Computed values

ωB97M-V without VV10//ωB97X-D3(BJ) run on gaseous SbMe2(SMe), name: (methanethiolato)dimethylantimony finished: dipole moment μ = 1.29 D
rev-vdW-DF2 run on gaseous Cu(acac)2, from the crystal with space group P21/c, 2 formula units per primitive cell finished: μ = 0.01 D, lowest ω_harm = 11 cm⁻¹, average Cu–O bond length = 1.928 Å
ωB97M-V without VV10//ωB97X-D3(BJ) run on gaseous Ti(CF3)(OMe)3, name: trimethoxo(trifluoromethyl)titanium finished: dipole moment μ = 4.75 D
ωB97M-V without VV10//ωB97X-D3(BJ) run on gaseous SiH(OMe)2, name: hydridodimethoxosilicon finished: dipole moment μ = 1.40 D
PBE0-D3(BJ) run on gaseous Cu(tfac)2, tfac: trifluoroacetylacetonato finished: molecular dipole moment = 0.10 D, HOMO level = -7.28 eV, calculated ε_LUMO − ε_HOMO = 4.81 eV, ZPE = 475.0 kJ/mol, standard-state entropy at 298 K = 644 J/(mol K), harmonic wavenumber of the most intense infrared absorption = 1676 cm⁻¹
ωB97M-V without VV10//ωB97X-D3(BJ) run on gaseous Si(vinyl)F2, name: difluoro(vinyl)silicon finished: dipole moment μ = 2.28 D
ωB97X-D3(BJ) run on gaseous Co(C2H5)I(CO)3 finished: μ = 4.00 D
ωB97X-D3(BJ) run on gaseous RhH(SiHCl2)(C2H4)(acac), acac: acetylacetonate finished: μ = 4.39 D
scalar-relativistic r²SCAN run on an isolated pair of neutral Ir and Pt atoms, lowest electronic state found, positive if the Pt end is positive finished: dipole moment with the atoms 0.45 Å apart = 0.07 D, dipole moment with the atoms 0.5 Å apart = -0.54 D, dipole moment with the atoms 0.6 Å apart = -1.72 D, dipole moment with the atoms 0.7 Å apart = -0.06 D, dipole moment with the atoms 0.8 Å apart = -1.13 D, dipole moment with the atoms 0.9 Å apart = -0.78 D
scalar-relativistic r²SCAN run on K–V pair (neutral atoms, isolated), sign convention: + for a positive V end, state: lowest found finished: dipole moment with the atoms 1.1 Å apart = 0.90 D, dipole moment with the atoms 1.2 Å apart = 0.67 D, dipole moment with the atoms 1.3 Å apart = 0.18 D, dipole moment with the atoms 1.4 Å apart = -0.45 D, dipole moment with the atoms 1.5 Å apart = -1.16 D, dipole moment with the atoms 1.6 Å apart = -1.93 D
ωB97M-V without VV10//ωB97X-D3(BJ) run on gaseous SnCl3(OSiMe3), name: trichloro(trimethylsiloxo)tin finished: dipole moment μ = 1.90 D
PBE0-D3(BJ) run on gaseous Si(SiH3)(NMe2)3 finished: molecular dipole moment = 1.56 D, HOMO level = -5.96 eV, calculated ε_LUMO − ε_HOMO = 5.67 eV, ZPE = 718.0 kJ/mol, standard-state entropy at 298 K = 556 J/(mol K), harmonic wavenumber of the most intense infrared absorption = 1017 cm⁻¹
ωB97M-V without VV10//ωB97X-D3(BJ) run on gaseous SeO2(OH)2, name: dihydroxodioxoselenium finished: dipole moment μ = 2.74 D
rev-vdW-DF2 run on gaseous Ga(C2H7N)H3 (C2H7N has SMILES CNC), from the crystal with space group C2/c, 4 formula units per primitive cell finished: μ = 4.85 D, lowest ω_harm = 98 cm⁻¹, average Ga–N bond length = 2.144 Å
scalar-relativistic r²SCAN run on Mn–Sn pair (neutral atoms, isolated), sign convention: + for a positive Sn end, state: lowest found finished: dipole moment with the atoms 1.3 Å apart = -1.16 D, dipole moment with the atoms 1.4 Å apart = 0.11 D, dipole moment with the atoms 1.5 Å apart = -0.34 D, dipole moment with the atoms 1.6 Å apart = -0.62 D, dipole moment with the atoms 1.8 Å apart = -1.31 D, dipole moment with the atoms 2 Å apart = -1.97 D
scalar-relativistic r²SCAN run on Na–Zr pair (neutral atoms, isolated), sign convention: + for a positive Zr end, state: lowest found finished: dipole moment with the atoms 1.1 Å apart = 0.88 D, dipole moment with the atoms 1.2 Å apart = 0.41 D, dipole moment with the atoms 1.3 Å apart = 0.49 D, dipole moment with the atoms 1.4 Å apart = -0.18 D, dipole moment with the atoms 1.5 Å apart = -0.17 D, dipole moment with the atoms 1.6 Å apart = -0.22 D
scalar-relativistic r²SCAN run on Co–Rb pair (neutral atoms, isolated), sign convention: + for a positive Rb end, state: lowest found finished: dipole moment with the atoms 1.2 Å apart = -0.78 D, dipole moment with the atoms 1.3 Å apart = -0.44 D, dipole moment with the atoms 1.4 Å apart = 0.05 D, dipole moment with the atoms 1.5 Å apart = 0.64 D, dipole moment with the atoms 1.6 Å apart = 1.31 D, dipole moment with the atoms 1.8 Å apart = 5.52 D
PBE0-D3(BJ) run on gaseous Ge(mmp)2, mmp: 1-methoxy-2-methyl-2-propoxo finished: molecular dipole moment = 1.61 D, HOMO level = -5.94 eV, calculated ε_LUMO − ε_HOMO = 5.73 eV, ZPE = 836.7 kJ/mol, standard-state entropy at 298 K = 577 J/(mol K), harmonic wavenumber of the most intense infrared absorption = 1209 cm⁻¹
scalar-relativistic r²SCAN run on Xe–Os pair (neutral atoms, isolated), sign convention: + for a positive Os end, state: lowest found finished: dipole moment with the atoms 2.6 Å apart = -3.10 D, dipole moment with the atoms 2.8 Å apart = -2.69 D, dipole moment with the atoms 3 Å apart = -2.23 D, dipole moment with the atoms 3.25 Å apart = -1.67 D
scalar-relativistic r²SCAN run on He–B pair (neutral atoms, isolated), sign convention: + for a positive B end, state: lowest found finished: dipole moment with the atoms 0.25 Å apart = -1.43 D, dipole moment with the atoms 0.3 Å apart = -0.42 D, dipole moment with the atoms 0.35 Å apart = -0.66 D, dipole moment with the atoms 0.4 Å apart = -0.85 D, dipole moment with the atoms 0.45 Å apart = -1.01 D, dipole moment with the atoms 0.5 Å apart = -1.15 D
PBE0-D3(BJ) run on gaseous ScCp2Cl finished: molecular dipole moment = 3.43 D, HOMO level = -6.55 eV, calculated ε_LUMO − ε_HOMO = 4.78 eV, ZPE = 446.6 kJ/mol, standard-state entropy at 298 K = 444 J/(mol K), harmonic wavenumber of the most intense infrared absorption = 814 cm⁻¹
PBE0-D3(BJ) run on gaseous AsFCl2 finished: molecular dipole moment = 1.88 D, HOMO level = -8.95 eV, calculated ε_LUMO − ε_HOMO = 7.18 eV, ZPE = 12.6 kJ/mol, standard-state entropy at 298 K = 324 J/(mol K), harmonic wavenumber of the most intense infrared absorption = 401 cm⁻¹
scalar-relativistic r²SCAN run on In–La pair (neutral atoms, isolated), sign convention: + for a positive La end, state: lowest found finished: dipole moment with the atoms 2.4 Å apart = 2.17 D, dipole moment with the atoms 2.6 Å apart = 3.22 D, dipole moment with the atoms 2.8 Å apart = 3.60 D
ωB97M-V without VV10//ωB97X-D3(BJ) run on gaseous Ru(CO)(PMe3), name: carbonyl(trimethylphosphine)ruthenium (remark: a ground state's spin is unsure) finished: dipole moment μ = 4.33 D
PBE0-D3(BJ) run on gaseous Pt(C2H4)(CO)3 finished: molecular dipole moment = 2.35 D, HOMO level = -7.02 eV, calculated ε_LUMO − ε_HOMO = 6.07 eV, ZPE = 203.0 kJ/mol, standard-state entropy at 298 K = 450 J/(mol K), harmonic wavenumber of the most intense infrared absorption = 2117 cm⁻¹
rev-vdW-DF2 run on gaseous Cu3(C5ClF6N2)3 (C5ClF6N2 has SMILES FC(F)(F)c1n[n-]c(C(F)(F)F)c1Cl), from the crystal with space group P-1, 2 formula units per primitive cell, an ordered model of a disordered crystal finished: μ = 0.03 D, average Cu–N bond length = 1.853 Å
ωB97M-V without VV10//ωB97X-D3(BJ) run on gaseous Mo(NtBu)2F2, name: bis(tert-butylimido)difluoromolybdenum finished: dipole moment μ = 4.04 D
scalar-relativistic r²SCAN run on He–Te pair (neutral atoms, isolated), sign convention: + for a positive Te end, state: lowest found finished: dipole moment with the atoms 0.1 Å apart = -0.07 D, dipole moment with the atoms 0.125 Å apart = -0.09 D, dipole moment with the atoms 0.15 Å apart = -0.09 D, dipole moment with the atoms 0.2 Å apart = -0.07 D, dipole moment with the atoms 0.25 Å apart = -0.12 D, dipole moment with the atoms 0.3 Å apart = -0.16 D
ωB97X-D3(BJ) run on gaseous Hf(N(SiH3)2)CpCl2 finished: μ = 3.34 D
PBE0-D3(BJ) run on gaseous [Al(iBu)3]2 finished: molecular dipole moment = 0.79 D, HOMO level = -6.75 eV, calculated ε_LUMO − ε_HOMO = 6.45 eV, ZPE = 1919.2 kJ/mol, standard-state entropy at 298 K = 922 J/(mol K), harmonic wavenumber of the most intense infrared absorption = 3111 cm⁻¹
scalar-relativistic r²SCAN run on Pd–Ir pair (neutral atoms, isolated), sign convention: + for a positive Ir end, state: lowest found finished: dipole moment with the atoms 0.4 Å apart = -0.69 D, dipole moment with the atoms 0.45 Å apart = 0.45 D, dipole moment with the atoms 0.5 Å apart = -1.72 D, dipole moment with the atoms 0.6 Å apart = 0.82 D, dipole moment with the atoms 0.7 Å apart = -0.38 D, dipole moment with the atoms 0.8 Å apart = -0.08 D
ωB97X-D3(BJ) run on gaseous MoO(CH3)Cl3 finished: μ = 1.46 D